Calculated properties

Task: estimate the r2SCAN result for the (10-11) surface of Mg2ScPd2 in P-3m1 (12.7 Å film).
Answer: surface energy γ 1.10 J/m2

Q: What does PBEsol give for Al₂InAs₃ in Cmc2₁?
A: The formation energy per atom is -0.35 eV per atom.

Q: What does r2SCAN give for Ag₅ZrMg₄ (1 1 0) in P4/mmm (8.9 Å slab)?
A: The surface energy γ is 1.08 J/m2.

Task: estimate the HSEsol result for a neutral Mg vacancy (next to 2 Cu, 2 La and 8 Mg) in Mg4LaCu in P-62m (54-atom cell).
Answer: electronic density of states near the Fermi level (within about 0.4 eV) 0.531 states/eV per atom

Task: estimate the PBEsol result for a (112̄0)-oriented slab of IrCuS₂ (≈14-Å-thick layer with the outermost Ir substituted by Ru, indices in the ordered crystal's lattice basis).
Answer: average nearest-neighbor distance 2.174 Å, vertical distance between the top and bottom atoms 12.20 Å and nearest-neighbor distance between a substituted site and the rest of the film 2.254 Å

Task: estimate the PBEsol result for SnNiCuAg (101̄0) in R3̄m (5.0 Å slab).
Answer: surface energy γ 1.00 J/m2

Q: What does optB88-vdW give for Ti₅Se₄ in I4/m?
A: The electronic density of states near the Fermi level (within about 0.4 eV) is 0.795 states/eV per atom.

Task: estimate the DD-r²SCANH result for a neutral Ga-on-Sc antisite in Sc2In2GaN5 in Immm (30-atom cell).
Answer: calculated largest E_g near the Fermi energy 2.144 eV and calculated E_LUMO − E_HOMO 2.144 eV

Q: What does r²SCAN+rVV10 give for Zn₃Au₂Ni in P4/mmm?
A: The formation energy per atom is -0.22 eV per atom.

Q: What does PBE0@PBE give for a (001)-oriented slab of ZrO₂ (thickness t ≈ 8 Å)?
A: The calculated E_gap is 6.55 eV.

In experiments on Al0.5In0.5N (alloy, wurtzite, P63mc), the optical gap is 2.56 eV (film, sputtered on sapphire, degenerate n-type 10^20-10^21 cm-3, Burstein-Moss shifted).
Task: estimate the DD-r²SCANH result for InAlN2 in Cm.
Answer: calculated largest E_g near the Fermi energy 2.960 eV and calculated E_LUMO − E_HOMO 2.960 eV

Task: estimate the HSE06 result for a Pd_{Ag} center (site 2 of 5) in Ag₁₀LaSr in Pmmm (1-in-20 replacement).
Answer: electronic density of states near the Fermi level (within about 0.4 eV) 0.403 states/eV per atom